Calculated properties

r2SCAN meta-GGA gives tetragonal ZnY₂O₂ (I4/mmm) a density of 5.06 g/cc, a ΔE vs. competing phases of 153 meV/atom, a crystal binding energy relative to isolated atoms of 5.65 eV/atom and a D(E_F) of 0.21 per eV per atom. r2SCAN meta-GGA gives tetragonal ReTaSi₄ (P4/mmm) a density of 9.73 g/cc, a ΔE vs. competing phases of 74 meV/atom, a crystal binding energy relative to isolated atoms of 6.04 eV/atom and a D(E_F) of 0.22 per eV per atom. r2SCAN meta-GGA predicts that triclinic Sn₂Bi₄Pb₅Te₁₁Se₂ (P1̄) has a density of 7.13 g/cc, a ΔE vs. competing phases of 36 meV/atom and a crystal binding energy relative to isolated atoms of 2.85 eV/atom. r2SCAN meta-GGA gives tetragonal IrLaCa₄ (I4/m) a density of 3.60 g/cc, a ΔE vs. competing phases of -1 meV/atom, a crystal binding energy relative to isolated atoms of 3.53 eV/atom and a D(E_F) of 0.70 per eV per atom.